DFT results

| crystal | symmetry | case | theory | remark | result |
|---|---|---|---|---|---|
| surface decomposition of SiCl3OCH3* to SiCl2OCH3* + Cl* on the Si termination of NbSi2(10-12) | - | - | harmonic transition-state theory on RPBE//rev-vdW-DF2 | DFT didn't follow the whole path | log10(k_rev/s⁻¹) at 300 °C, per site at unit coverages -4.0; log10 of the reaction probability per incident gas molecule at 300 °C -16.2 |
| gas-phase reaction Mg(thd)2 → Mg(thd) + thd | - | thd: 2,2,6,6-tetramethyl-3,5-heptanedionato | PBE0-D3(BJ) | - | interatomic distance from magnesium to the oxygen atom of the leaving ligand in the reactant 1.936 Å; summed Wiberg-Mayer bond order to the departing ligand 0.32; Bader charge of the leaving ligand in the reactant -0.89 e; vertical electronic dissociation energy (unrelaxed fragments) 574 kJ/mol |
| reaction Ni(CH2CHCH)* → Ni* + CH2CHCH* on Al/Ni-terminated NiAl(110) | - | - | RPBE//rev-vdW-DF2 | this method puts whole depositions too far uphill | ΔrE for separately adsorbed species 0.56 eV |
| polar orthorhombic (Pca21) ZrO2 with La on 3.12% of the cation sites, Al on 3.12% of the cation sites and compensating vacancies on 1.56% of the O sites | - | stress-free, one quasi-random Zr30LaAlO63 cell, lowest unconstrained path found for polarization reversal in 32 formula units | r2SCAN+rVV10 | not checked against measurements | activation barrier for ferroelectric switching 22.5 meV per formula unit |
| anatase-type TiO2 containing 1 interstitial H and 1 Ti-site Y for every 16 formula units | - | most stable of the arrangements considered, mechanically free, symmetry Pm | r2SCAN+rVV10 | not checked against measurements | fraction of O character at the top of the valence band 0.96; Ti weight at the conduction band minimum (CBM) 0.97 |
| cyclo-[CH(SiCl3)CHCHCHCH] on Si-terminated Mo3Si(110) | - | - | optB88-vdW//rev-vdW-DF2 | the same calculation in rev-vdW-DF2 missed its lab check on binding energies | free energy of adsorption with harmonic vibrational contributions at 200 °C and 10 Pa 0.53 eV; free energy of adsorption with harmonic vibrational contributions at 300 °C and 10 Pa 0.82 eV; free energy of adsorption with harmonic vibrational contributions at 400 °C and 10 Pa 1.11 eV |
| H3O⁺-assisted cleavage of the Si–N bond of Si(NH2)3-NHSi(OH)3 (a Si3N4 model cluster) by HF in water | - | 1 M pre-complexed etchant, +3 explicit H2O, associative route | ωB97M-V/SMD//B3LYP-D4 | this method missed its lab check; the change with temperature is unreliable; probably overstates the barrier, as another protonated group would leave first; another path, with a much lower barrier, may be taken instead; ωB97M-V's Si-N barriers are far below those from measured etch rates | Gibbs free energy of activation ΔG‡ at 80 °C for the greatest climb from the reactants or any previously reached minimum 74.3 kJ/mol; log10 k (Eyring, per bond, k in s⁻¹, 80 °C, 1 M preassociated etchant) 1.9 |
| β-SiC | - | P interstitial, lowest-energy state along the hop path | DFT (PBEsol) | a rival form or path lies close; not checked against measurements | lowest diagonal component of the elastic dipole tensor in its principal axes, for charge state +1 and a Fermi level at the valence band edge (positive if it swells the crystal) 26.7 eV; intermediate principal value of the elastic dipole tensor (positive = expansive) for charge state +1, Fermi level at the VBM 29.2 eV; elastic dipole tensor, max. principal value (q = +1, EF at VBM, > 0 for expansion) 44.0 eV |
| interstitial N in a stack of amorphous Al2O3 between Ru(0001) electrodes | - | 1.1 Å from the electrode's outer plane at interface 1, 10.5×10¹³ per cm² | DFT (PBEsol) | one site in one model; only its sign was checked against measurements | electron barrier shift (positive for an increase in effective work function) -0.03 eV |
| amorphous indium gallium zinc oxide with an atomic ratio of In:Ga:Zn = 1:1:2 | - | O atom (bonded to 1 In, 1 Ga and 1 Zn; 3.25 Å from the defect) at an O vacancy (charge 0; the missing O was bonded to 1 In and 2 Ga; nearest metals Ga at 1.5 Å, Ga at 1.6 Å, In at 2.3 Å, Zn at 3.1 Å and Ga at 3.4 Å) | r2SCAN meta-GGA | not checked against measurements; a learned potential made the glass; with the core hole its sign may differ | initial-state oxygen 1s core-electron binding energy minus its mean value in the film without defects -0.43 eV; initial-state oxygen 1s core-electron binding energy minus that of the same atom without the defect 0.09 eV |
| perovskite compound BaTiO3 | - | (001) film at +2% biaxial strain, space group Amm2, pseudocubic axes a ≤ b, single domain at 0 K and fixed strain | DFT (PBEsol) | the same calculation in r2SCAN+rVV10 missed its lab check; the cell is polar, so this may be a frozen ferroelectric's response | smallest principal component of the static permittivity tensor 22.6; middle principal value of the diagonalised static permittivity tensor 37.6; largest principal zero-frequency dielectric constant 137 |
| tungsten in place of an palladium atom in amorphous Pd78Cu6Si16 | - | average over sites | r2SCAN meta-GGA | not checked against measurements; a learned potential made the glass; some hops differ from the host atom's; sites were chosen for an easy hop of the host's atom | binding energy of the solute–V_Pd pair at neighbouring sites (positive = bound) -0.07 eV |
| isolated Zn atom on free-standing monolayer 1H-MoS2 containing a tilt grain boundary of misorientation angle 21.8° made of 5- and 7-membered rings with Mo-Mo homoelemental bonds | - | - | HSE06+rVV10 on r2SCAN+rVV10 geometries | the same calculation in r2SCAN+rVV10 missed its lab check | E_sheet + E_free atom − E_sheet+atom at the most stable site 1.85 eV; saddle-point energy for passing through, measured from the free-atom limit -0.94 eV; energy change from an adatom on the pristine sheet to the most stable site -1.64 eV; transition-state energy for passing through the sheet, relative to an adatom on the pristine sheet -0.73 eV |
| TiC | Fm-3m | Ru on C's site | optB86b-vdW on r2SCAN geometries | not checked against measurements | solution energy of Ru relative to bulk Ru and diamond 5.98 eV |
| α-cristobalite SiO2(101) with 4.9 single silanols per nm² | - | reaction O-H* + HfCp(NMe2)3 → O-Hf(NMe2)3* + CpH (first ligand exchange), 1.63 nm² cell | RPBE//r2SCAN+rVV10 | r2SCAN+rVV10 missed its lab check on barriers; a higher saddle may lie on the way; includes a rearrangement after desorption | effective energy barrier including the desorption step (largest climb from any state to any later state) 1.55 eV |
| the gas-phase reaction CH3CH2OH + Si(O)(OSiH3)3 → CH2CH2OH + Si(OH)(OSiH3)3 | - | second reactant: a molecular model of a non-bridging oxygen, which is an Si-O radical; surface modeled: silica | transition-state theory with Eckart tunneling on r2SCAN-D4//ωB97X-D3(BJ) | not checked against measurements; overstated, as the saddle lies below the reactants | log₁₀ of the rate coefficient in cm³ molecule⁻¹ s⁻¹ at 100 °C in the high-pressure limit -11.5; log₁₀ of the rate coefficient in cm³ molecule⁻¹ s⁻¹ at 200 °C in the high-pressure limit -12.6; log₁₀ of the rate coefficient in cm³ molecule⁻¹ s⁻¹ at 300 °C in the high-pressure limit -13.2; log₁₀ of the rate coefficient in cm³ molecule⁻¹ s⁻¹ at 400 °C in the high-pressure limit -13.6 |